Crystal, Space group, Method, Result
orthorhombic CsTl₂HCl₄, Fmm2, r2SCAN+rVV10, "a-axis hole effective mass 0.30 m_0; c-axis hole effective mass 0.67 m_0; b-axis hole mass mh,b 2.4 m_0"
orthorhombic Cs₂LiCaCl₅, Cmc2₁, r2SCAN+rVV10, a-axis hole effective mass 2.9 m_0; c-axis hole effective mass 46 m_0
monoclinic ordered K₀.₂Na₀.₈F, C2/m, r2SCAN, "b-axis hole mass mh,b 8.7 m_0; effective mass of holes at 4° to the a-axis 9.6 m_0; hole eff. mass (4° from ab-plane normal) 12 m_0"
C8H6Br2O4, P21/c, r2SCAN+rVV10, "hole eff. mass (4° from c) 2.4 m_0; hole effective mass at 4° from the a* axis 4.6 m_0; b-axis hole mass mh,b 5.7 m_0"
trigonal PmInSnBr₆, P-31c, r2SCAN+rVV10, m* of holes parallel to the (001) plane 0.71 m_0; c-axis hole effective mass 1.0 m_0
monoclinic CaLaGa₃O₇, P2₁, r2SCAN, "b-axis hole mass mh,b 2.9 m_0; hole eff. mass (14° from c) 3.7 m_0; hole effective mass at 14° from the a* axis 6.5 m_0"
CsZnRuF6, Imma, r2SCAN, "b-axis hole mass mh,b 2.5 m_0"
monoclinic zirconium(IV) selenide (ZrSe₂), P2₁/m, r2SCAN, "hole eff. mass (7° from c) 0.22 m_0; hole effective mass at 7° from the a* axis 0.97 m_0; b-axis hole mass mh,b 1.1 m_0"